Calculated properties

* Si₄N₄SO [No. 8]: HSE average distance from Si to its 3 nearest neighbors 1.713 Å
* BaSiGe [P2/m], 1 + 1 superlattice: r²SCAN average distance from Si to its 3 nearest neighbors 2.505 Å, average distance from Ge to its 3 nearest neighbors 2.563 Å
* YSiGe [No. 13], 2 + 2 superlattice: r²SCAN average distance from Si to its 3 nearest neighbors 2.408 Å, average distance from Ge to its 3 nearest neighbors 2.505 Å